{"formula": "Cs2Rb4BiSb", "sg": "P-6m2", "xc": "r2SCAN+rVV10", "density-of-states mass of conduction electrons [m0]": 0.15, "effective density of states in the conduction band at 300 K [cm^-3]": 1.4e+18, "energy offset of the second conduction band from the first [eV]": 1.99, "effective mass of holes [m0]": 2.6, "hole density-of-states effective mass [m0]": 6.4, "hole effective density of states (Nv) at 300 K [cm^-3]": 4e+20}